crystal  system  theory  remark  electron affinity [eV]
ordered W0.5Mo0.5O3  nanosheet, -1.5% biaxial strain in its plane  HSE  doubtful  7.9
ordered Zr0.5Ti0.5SnS4  nanosheet  GGA-PBE  -  6.3
AuCl  nanosheet, -1% biaxial strain in its plane  SCAN  -  3.2
MoSSe  nanosheet, -1% biaxial strain in its plane  PBE0@PBE  doubtful  2.9